Simulation summary

Formula, Symmetry, Theory, Result
Cr5Te2Se6, C2/m, DFT-r2SCAN, number of electrons in occupied 4p states per Se atom 4.5; occupied Se 4p band centre relative to EF -3.09 eV
La2MgNiO6, C2/m, r2SCAN+U, number of electrons in occupied 2p states per O atom 4.9; barycentre of the filled part of the O 2p band referenced to the valence band edge Ev -1.98 eV
SrRh2Zn3, Cmcm, DFT-r2SCAN, number of electrons in occupied 4d states per Rh atom 8.9; occupied Rh 4d band centre relative to EF -1.98 eV; number of electrons in occupied 3d states per Zn atom 10; occupied Zn 3d band centre relative to EF -7.09 eV
y-Y2Si2O7, -, DFT-r2SCAN, number of electrons in occupied 4d states per Y atom 1.1; barycentre of the filled part of the Y 4d band referenced to the valence band edge Ev -2.64 eV; number of electrons in occupied 3p states per Si atom 0.9; barycentre of the filled part of the Si 3p band referenced to the valence band edge Ev -3.75 eV; number of electrons in occupied 2p states per O atom 5.1; barycentre of the filled part of the O 2p band referenced to the valence band edge Ev -2.20 eV
K2HfGe2O7, C2/c, DFT-r2SCAN, number of electrons in occupied 3p states per K atom 6.0; barycentre of the filled part of the K 3p band referenced to the valence band edge Ev -11.29 eV; number of electrons in occupied 5d states per Hf atom 1.7; barycentre of the filled part of the Hf 5d band referenced to the valence band edge Ev -2.75 eV; number of electrons in occupied 4s states per Ge atom 0.5; barycentre of the filled part of the Ge 4s band referenced to the valence band edge Ev -6.69 eV
AlOF, Pmmn, r2SCAN+rVV10, number of electrons in occupied 3p states per Al atom 0.6; barycentre of the filled part of the Al 3p band referenced to the valence band edge Ev -4.45 eV; number of electrons in occupied 2p states per O atom 5.2; barycentre of the filled part of the O 2p band referenced to the valence band edge Ev -2.62 eV; number of electrons in occupied 2p states per F atom 5.6; barycentre of the filled part of the F 2p band referenced to the valence band edge Ev -4.30 eV
Ca(HF2)2, Fddd, DFT-r2SCAN, number of electrons in occupied 1s states per H atom 0.3; barycentre of the filled part of the H 1s band referenced to the valence band edge Ev -5.07 eV; number of electrons in occupied 2p states per F atom 5.7; barycentre of the filled part of the F 2p band referenced to the valence band edge Ev -1.28 eV
Ba4Te3Br2, C2/m, r2SCAN+rVV10, number of electrons in occupied 4p states per Br atom 5.8; barycentre of the filled part of the Br 4p band referenced to the valence band edge Ev -2.94 eV
FeCoSn4, I422, DFT-r2SCAN, number of electrons in occupied 5p states per Sn atom 2.6; occupied Sn 5p band centre relative to EF -3.95 eV
Cs2KGdAt6, Fm-3m, r2SCAN+rVV10, number of electrons in occupied 4f states per Gd atom 7.1; barycentre of the filled part of the Gd 4f band referenced to the valence band edge Ev -4.66 eV; number of electrons in occupied 6p states per At atom 5.5; barycentre of the filled part of the At 6p band referenced to the valence band edge Ev -1.12 eV
Zr2BiP, P6_3/mmc, DFT-r2SCAN, number of electrons in occupied 4d states per Zr atom 3.2; occupied Zr 4d band centre relative to EF -2.53 eV; number of electrons in occupied 6s states per Bi atom 1.6; occupied Bi 6s band centre relative to EF -11.07 eV; number of electrons in occupied 6p states per Bi atom 3.6; occupied Bi 6p band centre relative to EF -2.66 eV
PtC10N2H8Cl4, P-1, r2SCAN+rVV10, number of electrons in occupied 2p states per C atom 2.8; barycentre of the filled part of the C 2p band referenced to the valence band edge Ev -5.80 eV; number of electrons in occupied 3p states per Cl atom 5.3; barycentre of the filled part of the Cl 3p band referenced to the valence band edge Ev -2.86 eV
Tl2Bi2US6, C2/m, r2SCAN+rVV10, number of electrons in occupied 6d states per U atom 2.4; number of electrons in occupied 5f states per U atom 2.9; barycentre of the filled part of the U 5f band referenced to the valence band edge Ev -0.71 eV; number of electrons in occupied 3p states per S atom 4.6; barycentre of the filled part of the S 3p band referenced to the valence band edge Ev -2.86 eV
LaNi2BiAs, P4/nmm, DFT-r2SCAN, number of electrons in occupied 5d states per La atom 2.3; occupied La 5d band centre relative to EF -2.91 eV; number of electrons in occupied 4f states per La atom 0.2; occupied La 4f band centre relative to EF -1.85 eV; number of electrons in occupied 3d states per Ni atom 8.9; occupied Ni 3d band centre relative to EF -1.87 eV
Ti4ZnGa11, P4mm, DFT-r2SCAN, number of electrons in occupied 4p states per Ga atom 2.2; occupied Ga 4p band centre relative to EF -4.22 eV
Rb3CdSn4, Pmmn, DFT-r2SCAN, number of electrons in occupied 4p states per Rb atom 6.0; occupied Rb 4p band centre relative to EF -13.25 eV; number of electrons in occupied 4d states per Cd atom 10; occupied Cd 4d band centre relative to EF -9.66 eV; number of electrons in occupied 5s states per Sn atom 1.7; occupied Sn 5s band centre relative to EF -7.26 eV
Sc2Rh2In, Immm, DFT-r2SCAN, number of electrons in occupied 3d states per Sc atom 1.7; occupied Sc 3d band centre relative to EF -2.19 eV; number of electrons in occupied 4d states per Rh atom 8.4; occupied Rh 4d band centre relative to EF -2.55 eV; number of electrons in occupied 5s states per In atom 1.2; occupied In 5s band centre relative to EF -6.36 eV
Pd7AsP2, I4/mmm, DFT-r2SCAN, number of electrons in occupied 4d states per Pd atom 9.2; occupied Pd 4d band centre relative to EF -3.47 eV; number of electrons in occupied 4s states per As atom 1.8; occupied As 4s band centre relative to EF -11.02 eV; number of electrons in occupied 4p states per As atom 3.4; occupied As 4p band centre relative to EF -4.30 eV
Ni5Si3, P6_3/mcm, DFT-r2SCAN, number of electrons in occupied 3d states per Ni atom 8.9; occupied Ni 3d band centre relative to EF -2.64 eV; number of electrons in occupied 3p states per Si atom 3.1; occupied Si 3p band centre relative to EF -5.25 eV
La2AlCrS6, P2_1/c, DFT-r2SCAN, number of electrons in occupied 5d states per La atom 1.7; number of electrons in occupied 4f states per La atom 0.2; barycentre of the filled part of the La 4f band referenced to the valence band edge Ev -1.55 eV; number of electrons in occupied 3p states per Al atom 1.7; number of electrons in occupied 3d states per Cr atom 4.7; barycentre of the filled part of the Cr 3d band referenced to the valence band edge Ev -2.11 eV
Sr3Ce2HfN6, C2/m, DFT-r2SCAN, number of electrons in occupied 5d states per Ce atom 1.7; barycentre of the filled part of the Ce 5d band referenced to the valence band edge Ev -1.98 eV; number of electrons in occupied 4f states per Ce atom 1.0; barycentre of the filled part of the Ce 4f band referenced to the valence band edge Ev -0.75 eV; number of electrons in occupied 5d states per Hf atom 2.1; barycentre of the filled part of the Hf 5d band referenced to the valence band edge Ev -1.99 eV
CsMnHP3O10, C2, r2SCAN+U, number of electrons in occupied 3p states per P atom 1.1; barycentre of the filled part of the P 3p band referenced to the valence band edge Ev -6.14 eV; number of electrons in occupied 2p states per O atom 5.0; barycentre of the filled part of the O 2p band referenced to the valence band edge Ev -3.65 eV
BaNiIn2, Cmcm, DFT-r2SCAN, number of electrons in occupied 5p states per Ba atom 5.9; occupied Ba 5p band centre relative to EF -13.89 eV; number of electrons in occupied 3d states per Ni atom 9.0; occupied Ni 3d band centre relative to EF -1.43 eV; number of electrons in occupied 5s states per In atom 1.3; occupied In 5s band centre relative to EF -5.54 eV
EuPd2Al3, P6/mmm, DFT-r2SCAN, number of electrons in occupied 3p states per Al atom 2.1; occupied Al 3p band centre relative to EF -3.19 eV
Mn2GeC, P6_3/mmc, DFT-r2SCAN, number of electrons in occupied 3d states per Mn atom 5.7; occupied Mn 3d band centre relative to EF -2.95 eV; number of electrons in occupied 4s states per Ge atom 1.5; occupied Ge 4s band centre relative to EF -9.37 eV; number of electrons in occupied 4p states per Ge atom 2.9; occupied Ge 4p band centre relative to EF -4.27 eV
Co2TaGa, P6_3/mmc, DFT-r2SCAN, number of electrons in occupied 3d states per Co atom 7.8; occupied Co 3d band centre relative to EF -2.46 eV; number of electrons in occupied 5d states per Ta atom 4.0; occupied Ta 5d band centre relative to EF -2.68 eV; number of electrons in occupied 4s states per Ga atom 1.2; occupied Ga 4s band centre relative to EF -7.48 eV
AgTlAt2, I4/mcm, r2SCAN+rVV10, number of electrons in occupied 4d states per Ag atom 9.9; barycentre of the filled part of the Ag 4d band referenced to the valence band edge Ev -3.06 eV; number of electrons in occupied 6s states per Tl atom 1.9; barycentre of the filled part of the Tl 6s band referenced to the valence band edge Ev -4.70 eV; number of electrons in occupied 6p states per Tl atom 1.0; barycentre of the filled part of the Tl 6p band referenced to the valence band edge Ev -3.70 eV
K2AgNbS4, Fddd, r2SCAN+rVV10, number of electrons in occupied 3p states per K atom 6.0; barycentre of the filled part of the K 3p band referenced to the valence band edge Ev -13.90 eV; number of electrons in occupied 4d states per Ag atom 9.7; barycentre of the filled part of the Ag 4d band referenced to the valence band edge Ev -4.06 eV; number of electrons in occupied 4d states per Nb atom 4.0; number of electrons in occupied 3p states per S atom 4.7
ScNiCuGa, F-43m, DFT-r2SCAN, number of electrons in occupied 3d states per Sc atom 2.0; occupied Sc 3d band centre relative to EF -2.44 eV; number of electrons in occupied 3d states per Ni atom 8.9; occupied Ni 3d band centre relative to EF -1.85 eV; number of electrons in occupied 3d states per Cu atom 9.7; occupied Cu 3d band centre relative to EF -3.58 eV
Ba4B11O20F, Cmc21, DFT-r2SCAN, number of electrons in occupied 5p states per Ba atom 5.9; barycentre of the filled part of the Ba 5p band referenced to the valence band edge Ev -10.52 eV; number of electrons in occupied 2p states per B atom 1.1; barycentre of the filled part of the B 2p band referenced to the valence band edge Ev -5.18 eV; number of electrons in occupied 2p states per O atom 5.0; barycentre of the filled part of the O 2p band referenced to the valence band edge Ev -3.03 eV
C12H10Br2N2Zn, P-1, r2SCAN+rVV10, number of electrons in occupied 2p states per N atom 3.6; barycentre of the filled part of the N 2p band referenced to the valence band edge Ev -4.82 eV; number of electrons in occupied 1s states per H atom 0.7; barycentre of the filled part of the H 1s band referenced to the valence band edge Ev -5.69 eV; number of electrons in occupied 3d states per Zn atom 10; barycentre of the filled part of the Zn 3d band referenced to the valence band edge Ev -5.18 eV
La4CuAl, P2_1/m, DFT-r2SCAN, number of electrons in occupied 5d states per La atom 2.4; occupied La 5d band centre relative to EF -1.28 eV; number of electrons in occupied 4f states per La atom 0.1; occupied La 4f band centre relative to EF -0.98 eV; number of electrons in occupied 3d states per Cu atom 9.6; occupied Cu 3d band centre relative to EF -3.13 eV